When C-site Be (BeC) in 4H-CSi (4H polytype, charge +3, spin 1/2, on the quasi-cubic site of C, about C1 symmetry, nucleus: Si with 3 C at 1.82 to 1.89 Å and 1 Be at 2.24 Å, 3.4 Å from the atom with the most spin) is calculated with hybrid DFT (HSE06), the local spin population from Voronoi analysis is 0.178 electrons, the site-projected net spin of s character (PAW sphere) is 0.013 electrons, the l = 1 component of the spin population in the atom's PAW sphere is 0.073 electrons and the d-orbital spin population in the atom's PAW sphere is 0.009 electrons.
When Sn on Hf's site next to W on Hf's site in monoclinic HfO2 (P21/c) (charge -1, spin 1/2, about C1 symmetry, nucleus: Sn with 6 O at 2.06 to 2.39 Å, part of the defect, 3.43 Å from the atom with the most spin) is calculated with DD-PBE0 on HSE06 geometries (remark: this charge is never the stable one; may be spin-contaminated), the local spin population from Voronoi analysis is -0.374 electrons.